Computed values

Li2MnF4 (Cmmm), +1% (001) biaxial strain by DFT-PBEsol => lattice constant a 5.794 Å, lattice constant b 8.685 Å, lattice constant c 3.146 Å, density 3.038 g/cm³, mean distance to the nearest neighbour 1.898 Å, shortest distance from Li to its first shell of neighbours 1.842 Å
Co6PAs3 (Cmc21) by DFT-PBE => lattice constant a 3.478 Å, lattice constant b 11.89 Å, lattice constant c 11.91 Å